{"compound": "amorphous InGaZnO4 (a-InGaZnO4)", "system": "O atom (neighbours Ga at 1.85 Å (which has 4 O), In at 2.05 Å (5 O), Zn at 2.09 Å (5 O); 2.68 Å from the defect) at an O vacancy (charge +2; the missing O was bonded to 1 In, 1 Ga and 1 Zn; nearest metals Ga at 2.3 Å, In at 2.5 Å, Zn at 2.7 Å, Ga at 2.7 Å and Ga at 3.2 Å), 1 eV broadening, energy scale calibrated to ZnO's measured peak", "method": "r2SCAN with a full core hole", "remark": "such values missed their lab check; a learned potential made the glass", "leading-edge position of the O K-edge XAS at σ_abs = 0.25 Mb [eV]": 531.35, "absorption-weighted mean photon energy ⟨E⟩ at the O K edge from 528 to 548 eV [eV]": 538.61, "O K-edge XAS peak position (1st of 4 peaks) [eV]": 533.4, "hν at the 2nd of 4 O K-edge absorption maxima [eV]": 535.1, "photon energy at the 3rd of 4 O K-edge absorption maxima [eV]": 539.1, "position of the 4th of 4 absorption peaks at the O K edge [eV]": 544.5}